Calculated properties

| Compound | Space group | Method | Remark | Result |
|---|---|---|---|---|
| CuHg2GaSe4 | I-42m, no. 121 | r2SCAN+rVV10 | - | elongation of the equilibrium shape 1; flatness of the equilibrium shape 1.1; share of the equilibrium shape on its main form of face 43 %; mean surface energy of the equilibrium shape 0.404 J/m²; formation energy of a 5 nm particle -0.301 eV per atom; sphericity of the equilibrium shape 0.93 |
| ZrTaBe4 | P6/mmm, no. 191 | r²SCAN | - | elongation of the equilibrium shape 1; flatness of the equilibrium shape 1.199; mean surface energy of the equilibrium shape 2.63 J/m²; formation energy of a 5 nm particle 0.031 eV per atom; sphericity of the equilibrium shape 0.96 |
| Nb2SnB | P63/mmc, no. 194 | r²SCAN | - | elongation of the equilibrium shape 1.09; flatness of the equilibrium shape 1; share of the equilibrium shape on its main form of face 41 %; mean surface energy of the equilibrium shape 1.97 J/m²; formation energy of a 5 nm particle -0.224 eV per atom; sphericity of the equilibrium shape 0.95 |
| Hg2Mo2O7 | P2/c, no. 13 | r²SCAN | - | elongation of the equilibrium shape 1.44; flatness of the equilibrium shape 1.202; share of the equilibrium shape on its main form of face 43 %; mean surface energy of the equilibrium shape 0.34 J/m²; formation energy of a 5 nm particle -1.588 eV per atom; sphericity of the equilibrium shape 0.85 |
| ordered Hg0.5Cd0.5Se | P-421m, no. 113 | r2SCAN+rVV10 | - | elongation of the equilibrium shape 1; flatness of the equilibrium shape 1.547; share of the equilibrium shape on its main form of face 41 %; mean surface energy of the equilibrium shape 0.36 J/m²; formation energy of a 5 nm particle -0.391 eV per atom; sphericity of the equilibrium shape 0.89 |
| Zr4NiP | P4/mcc, no. 124 | r²SCAN | - | elongation of the equilibrium shape 1; flatness of the equilibrium shape 1.04; share of the equilibrium shape on its main form of face 45.1 %; mean surface energy of the equilibrium shape 1.81 J/m²; formation energy of a 5 nm particle -0.439 eV per atom; sphericity of the equilibrium shape 0.97 |
| Ba7TiN6 | Pbcn, no. 60 | r2SCAN+rVV10 | - | elongation of the equilibrium shape 1.16; flatness of the equilibrium shape 1.006; mean surface energy of the equilibrium shape 0.75 J/m²; formation energy of a 5 nm particle -0.815 eV per atom |
| La4Pb2C | I4/mmm, no. 139 | r²SCAN | - | elongation of the equilibrium shape 1; flatness of the equilibrium shape 1.722; share of the equilibrium shape on its main form of face 45 %; mean surface energy of the equilibrium shape 0.62 J/m²; formation energy of a 5 nm particle -0.470 eV per atom; sphericity of the equilibrium shape 0.86 |
| GdAg3Te3 | R-3, no. 148 | r2SCAN+rVV10 | with most of the surface rearranged | elongation of the equilibrium shape 1.143; flatness of the equilibrium shape 1; share of the equilibrium shape on its main form of face 59 %; mean surface energy of the equilibrium shape 0.45 J/m²; formation energy of a 5 nm particle -0.537 eV per atom; sphericity of the equilibrium shape 0.91 |
| Gd3As2Te | P-3m1, no. 164 | r2SCAN+rVV10 | - | elongation of the equilibrium shape 1; flatness of the equilibrium shape 1.01; share of the equilibrium shape on its main form of face 98 %; mean surface energy of the equilibrium shape 0.83 J/m²; formation energy of a 5 nm particle -1.563 eV per atom; sphericity of the equilibrium shape 0.815 |
| Zr4BN2 | Cmcm, no. 63 | r2SCAN+rVV10 | - | elongation of the equilibrium shape 1.03; flatness of the equilibrium shape 1.02; share of the equilibrium shape on its main form of face 32 %; mean surface energy of the equilibrium shape 2.319 J/m²; formation energy of a 5 nm particle -1.130 eV per atom; sphericity of the equilibrium shape 0.94 |
| TiNbN2 | P4/mmm, no. 123 | r²SCAN | - | elongation of the equilibrium shape 1.1; flatness of the equilibrium shape 1; share of the equilibrium shape on its main form of face 68.8 %; mean surface energy of the equilibrium shape 1.35 J/m²; formation energy of a 5 nm particle -1.394 eV per atom; sphericity of the equilibrium shape 0.81 |
| SrCuTeF | P4/nmm | r2SCAN+rVV10 | - | elongation of the equilibrium shape 1; flatness of the equilibrium shape 1.21; share of the equilibrium shape on its main form of face 86 %; mean surface energy of the equilibrium shape 0.51 J/m²; formation energy of a 5 nm particle -2.050 eV per atom; sphericity of the equilibrium shape 0.88 |
| MnNi6Al | P4/mmm, no. 123 | r²SCAN | - | elongation of the equilibrium shape 1; flatness of the equilibrium shape 1.01; mean surface energy of the equilibrium shape 2.25 J/m²; formation energy of a 5 nm particle -0.105 eV per atom; sphericity of the equilibrium shape 0.93 |
| Mg2GeO4 | Fd-3m | r2SCAN+rVV10 | with most of the surface rearranged | elongation of the equilibrium shape 1; flatness of the equilibrium shape 1; share of the equilibrium shape on its main form of face 43 %; mean surface energy of the equilibrium shape 2.039 J/m²; formation energy of a 5 nm particle -2.468 eV per atom; sphericity of the equilibrium shape 0.96 |
| ScZr4N5 | I4/m, no. 87 | r²SCAN | - | elongation of the equilibrium shape 1; flatness of the equilibrium shape 1; mean surface energy of the equilibrium shape 1.58 J/m²; formation energy of a 5 nm particle -1.838 eV per atom; sphericity of the equilibrium shape 0.81 |
| Y2Pt | Pnma | r²SCAN | - | elongation of the equilibrium shape 1.07; flatness of the equilibrium shape 1.043; share of the equilibrium shape on its main form of face 25 %; mean surface energy of the equilibrium shape 1.16 J/m²; formation energy of a 5 nm particle -0.768 eV per atom; sphericity of the equilibrium shape 0.95 |
| Fe3Al2Si3 | P-1, no. 2 | r²SCAN | - | elongation of the equilibrium shape 1.16; flatness of the equilibrium shape 1.006; share of the equilibrium shape on its main form of face 14 %; mean surface energy of the equilibrium shape 2.21 J/m²; formation energy of a 5 nm particle -0.082 eV per atom; sphericity of the equilibrium shape 0.94 |
| Sc5Co2In4 | Pbam, no. 55 | r²SCAN | - | elongation of the equilibrium shape 1.04; flatness of the equilibrium shape 1.024; share of the equilibrium shape on its main form of face 16 %; mean surface energy of the equilibrium shape 1.34 J/m²; formation energy of a 5 nm particle -0.280 eV per atom; sphericity of the equilibrium shape 0.96 |
| CuGaCr4S8 | F-43m, no. 216 | r²SCAN | with most of the surface rearranged | elongation of the equilibrium shape 1; flatness of the equilibrium shape 1; mean surface energy of the equilibrium shape 0.72 J/m²; formation energy of a 5 nm particle -0.892 eV per atom; sphericity of the equilibrium shape 0.912 |
| Na2Au3Zn | R-3m, no. 166 | r2SCAN+rVV10 | - | elongation of the equilibrium shape 1; flatness of the equilibrium shape 1.08; share of the equilibrium shape on its main form of face 23 %; mean surface energy of the equilibrium shape 0.90 J/m²; formation energy of a 5 nm particle -0.215 eV per atom; sphericity of the equilibrium shape 0.96 |
| BaCu2O2 | I41/amd, no. 141 | r2SCAN+U | - | elongation of the equilibrium shape 1.06; flatness of the equilibrium shape 1; share of the equilibrium shape on its main form of face 47 %; mean surface energy of the equilibrium shape 0.69 J/m²; formation energy of a 5 nm particle -1.481 eV per atom; sphericity of the equilibrium shape 0.91 |
| KZn2F6 | P-31m, no. 162 | r²SCAN | - | elongation of the equilibrium shape 1; flatness of the equilibrium shape 1.09; share of the equilibrium shape on its main form of face 96 %; mean surface energy of the equilibrium shape 0.27 J/m²; formation energy of a 5 nm particle -2.382 eV per atom; sphericity of the equilibrium shape 0.90 |
| Mg2HgZn2Se5 | I-4m2, no. 119 | r2SCAN+rVV10 | - | elongation of the equilibrium shape 1; flatness of the equilibrium shape 1.52; share of the equilibrium shape on its main form of face 36 %; mean surface energy of the equilibrium shape 0.47 J/m²; formation energy of a 5 nm particle -0.842 eV per atom; sphericity of the equilibrium shape 0.879 |